r²SCAN gives Ba1 Pd5 Sn3 (space group Cmcm, No. 63) an electrons per atom (filled shells, Sn 5p) of 2.8 and a band centre from the Fermi level (filled shells, Sn 5p) of -3.07 eV.

r²SCAN gives Cu1 Nb1 S3 (space group Pnma, No. 62) a quadrupole coupling size (Nb) of 29.0 MHz and a highest NQR line (Nb) of 4.78 MHz.

r²SCAN gives Pd2 Sn4 Y3 (space group C2/m, No. 12) (remark: metallic, and in good metals electrons carry most of the heat) a bulk over shear modulus of 2.23, a longitudinal sound speed of 3.96 km/s, a transverse sound speed of 2.10 km/s, a mean sound speed of 2.35 km/s, a Debye temperature of 242 K and a minimum lattice thermal conductivity of 0.55 W/(m K).

r²SCAN predicts that I3 Li2 O9 Rb1 (space group P2_1/c, No. 14) has a mean electron effective mass of 5.30 electron masses.

r²SCAN gives Zn2InAs2 (space group P-3m1) a mean interband ε2 from 800 to 2500 nm of 7.9.

r2SCAN+rVV10 gives LaSBr (lanthanum sulfide bromide) (space group P2_1/c, No. 14) an electrons per atom (filled shells, La 5d) of 1.7, an electrons per atom (filled shells, La 4f) of 0.2, a band centre from the valence band top (filled shells, La 4f) of -1.24 eV, an electrons per atom (filled shells, S 3p) of 4.7, a band centre from the valence band top (filled shells, S 3p) of -1.38 eV and an electrons per atom (filled shells, Br 4p) of 5.4.

r²SCAN gives Ga2 Ir1 Sr1 (space group Pmmn, No. 59) a quadrupole coupling size (Ga) of 49.5 MHz and a highest NQR line (Ga) of 24.8 MHz.

r2SCAN+rVV10 shifted to the HSE06 gap predicts that Er1 K2 Se4 Tb1 (space group P2/m, No. 10) has a refractive index at long wavelengths of 2.28, an electronic permittivity of 5.22, a refractive index at 589 nm of 2.43, a birefringence at long wavelengths of 0.125, a birefringence at 589 nm of 0.173 and an onset of direct absorption at 1 per μm of 3.50 eV.

r2SCAN+U gives Cd1 Cs1 F6 Mo1 (space group Imma, No. 74) a largest spin moment within a sphere of 1.73 μB, a mean spin splitting in the top 1 eV of filled states of 0.013 eV, a mean spin splitting in the bottom 1 eV of empty states of 0.025 eV and a best other order less best altermagnet of -0.1 meV per magnetic atom.

r2SCAN+rVV10 shifted to the HSE06 gap gives Au1 Br4 Cs5 (space group I4/mmm, No. 139) a refractive index at 589 nm (across c) of 1.81 and a refractive index at 589 nm (along c) of 1.78.

r2SCAN+rVV10 gives Cu1 Se4 Te1 (space group P2/c, No. 13) a resistivity times mean free path along worst axis of 52.2 ×10⁻¹⁶ Ω m².

r2SCAN+rVV10 shifted to the HSE06 gap predicts that NaBC6H3F5 (space group P21) has an onset of direct absorption at 1 per μm of 5.61 eV, a calculated onset above band gap of 0.62 eV, an onset of direct absorption at 10 per μm of 5.68 eV, a direct absorption at 589 nm of 0.00 per μm and an efficiency of an ideal solar cell 0.5 μm thick by direct absorption of 0.0 %.

r²SCAN predicts that C1 Mn2 Ti1 (space group P4/nmm, No. 129) has an interband ε2 (3 eV) of 15 and an interband ε2 (5 eV) of 10.

r2SCAN+rVV10 gives B5H11 (pentaborane(11)) (space group P2_1/c, No. 14) a mean Bader charge (B) of 1.33 e and a mean Bader charge (H) of -0.61 e.

r²SCAN predicts that ScZrZn2Ga2 (space group P-3m1) has an interband ε2 (3 eV) of 14 and an interband ε2 (5 eV) of 13.

r²SCAN gives Ca1 P1 Ru2 Si1 (space group I4mm, No. 107) a reflectance (450 nm) of 40 %, a reflectance (550 nm) of 47 %, a reflectance (633 nm) of 45 % and a reflectance (650 nm) of 44 %.

r²SCAN predicts that Y2Pt9Al (space group Cmmm) (remark: metallic, and in good metals electrons carry most of the heat) has a bulk over shear modulus of 2.73, a longitudinal sound speed of 4.37 km/s, a transverse sound speed of 2.17 km/s, a mean sound speed of 2.43 km/s, a Debye temperature of 277 K and a minimum lattice thermal conductivity of 0.71 W/(m K).

r2SCAN+U predicts that B4 Mg3 O16 V5 (space group P1, No. 1) has a gap slope with pressure of 2.8 meV/GPa, a calculated gap slope with log volume of -0.43 eV, a calculated least direct gap slope with log volume of -0.57 eV, a log moment slope with log volume of 0.18 and a hydrostatic bulk modulus of 156 GPa.

r²SCAN gives As4 Ni2 Sr3 Zn2 (space group P-3m1, No. 164) a volume of 21.8 Å³ per atom.

r2SCAN+rVV10 predicts that As1 F9 Mo1 O1 (space group P2_1/c, No. 14) has an electrons per atom (filled shells, O 2p) of 4.3, a band centre from the valence band top (filled shells, O 2p) of -1.47 eV, an electrons per atom (filled shells, F 2p) of 5.5 and a band centre from the valence band top (filled shells, F 2p) of -2.13 eV.

r2SCAN+U+rVV10 gives Ca1 Cl8 Cs1 Fe2 (space group C2/m, No. 12) a calculated band gap of 0.00 eV.

r2SCAN+rVV10 predicts that C15H13MnNO5 (space group P-1, No. 2) has an elastic constant (C24) of 9.5 GPa, an elastic constant (C25) of 2.3 GPa, an elastic constant (C26) of -2.5 GPa, an elastic constant (C34) of 10.9 GPa, an elastic constant (C35) of 8.0 GPa and an elastic constant (C36) of -6.8 GPa.

r²SCAN gives F6 Fr2 Na1 Sb1 (space group Fm-3m, No. 225) a distance to the next valence band of 2.69 eV.

r²SCAN gives ordered SrCu2Ge0.5Si1.5 (space group P-4m2, No. 115) an interband ε2 (0.5 eV) of 47, an interband ε2 (0.75 eV) of 26, an interband ε2 (1 eV) of 17, an interband ε2 (1.25 eV) of 20, an interband ε2 (1.5 eV) of 15 and an interband ε2 (2 eV) of 7.9.

r²SCAN gives Cr1 Cs1 O6 Os1 (space group P312, No. 149) a mean Bader charge (Cs) of 0.93 e, a mean Bader charge (Cr) of 1.98 e, a mean Bader charge (Os) of 2.81 e and a mean Bader charge (O) of -0.95 e.

r2SCAN+rVV10 gives BiZr2Se6 (space group C2/m) a permittivity at 633 nm (ε1) of 15 and a permittivity at 633 nm (ε2) of 11.

r2SCAN shifted to the HSE06 gap predicts that In1 O6 Sc1 Te1 (space group P-31c, No. 163) has a refractive index at long wavelengths of 1.96, an electronic permittivity of 3.85, a refractive index at 589 nm of 2.00, a birefringence at long wavelengths of 0.091, a birefringence at 589 nm of 0.094 and a Abbe number of 34.

HSE06 predicts that Ge1 Hf1 Se4 (space group Cmc2_1, No. 36) has a calculated band gap of 1.17 eV.

r2SCAN+rVV10 predicts that C18H30O24Zn3 (space group C2, No. 5) has a bulk over shear modulus of 2.39, a longitudinal sound speed of 5.48 km/s, a transverse sound speed of 2.84 km/s, a mean sound speed of 3.18 km/s, a Debye temperature of 459 K and a minimum lattice thermal conductivity of 1.5 W/(m K).

HSE06 gives BaC2O2N2 (barium cyanate) (space group R-3c, No. 167) a calculated band gap of 6.00 eV.

r²SCAN predicts that YMgAgGa (space group F-43m) has a reflectance (450 nm) of 56 %, a reflectance (550 nm) of 51 %, a reflectance (633 nm) of 51 % and a reflectance (650 nm) of 52 %.

r²SCAN predicts that AgZn2WO6 (space group P1) has a distance to the next valence band of its spin of 0.66 eV.